Calculated properties

Within rev-vdW-DF2//r²SCAN+rVV10, the reaction C8H10N* + H2 → PhNMe2 + H* at a full inhibitor layer of N,N-dimethylaniline (bound by PhNMe2 → C8H10N* + ½ H2; 2.0 per nm²) on pristine W(110) (A = 1.48 nm² per cell) (remark: r2SCAN+rVV10 missed its lab check on layers' densities and losses; other bonds change too) is found to have a reaction energy (from the separated reactants to the adsorbed products) of -1.14 eV, a reaction energy (from the separated reactants to the separated products) of 1.77 eV and a desorption energy of the gaseous product of 2.91 eV.
Within ωB97M-V//r²SCAN+rVV10, a full inhibitor layer of benzoic acid (bound by PhCOOH + OH* → C7H5O2* + H2O) on amorphous HfO$_2$ with 6.7 OH per 100 Å² of surface (1.19 nm² surface unit cell, packing density 5.0 molecules/nm²) (remark: r2SCAN+rVV10 missed its lab check on layers' densities and losses; one patch of a glass that a learned potential made) is found to have a mean reaction energy per molecule of -0.74 eV.
Within rev-vdW-DF2//r²SCAN+rVV10, the reaction TiI4 → TiI3* + I* at a full inhibitor layer of aniline (bound by aniline → C6H6N* + ½ H2; 4.5 per nm²), less one molecule per cell, on bare TiN(100) surface (A = 1.78 nm² per cell) (remark: not checked against measurements) is found to have a reaction energy (from the separated reactants to the adsorbed products) of -0.76 eV.
Within ωB97M-V//r²SCAN+rVV10, the reaction O-H* + RuCpEt(CO)2 → O-RuEt(CO)2* + CpH (RuCpEt(CO)2 = dicarbonyl(cyclopentadienyl)(ethyl)ruthenium) at a full inhibitor layer of acetic acid (bound by AcOH + OH* → C2H3O2* + H2O; 3.4 per nm²), less one molecule per cell, on amorphous SiO$_2$ with 4.1 OH per 100 Å² of surface (A = 1.45 nm² per cell) (remark: not checked against measurements; one patch of a glass that a learned potential made; the slab has a lower form) is found to have a transition-state energy (relative to the separated reactants) of 1.14 eV, an activation barrier (from the adsorbed state) of 1.93 eV, a shift of the transition-state energy by the inhibitor (inhibited less uninhibited surface, each at its best site) of 0.55 eV, a reaction energy (from the separated reactants to the adsorbed products) of 0.29 eV and a reaction energy (from the separated reactants to the separated products) of 1.25 eV.